Calculated properties

CoCrO3 [R3c] by r2SCAN+U => net spin moment 0.6 μB per atom
Ta5O7 [I-4m2] by r²SCAN => net spin moment 0.0 μB per atom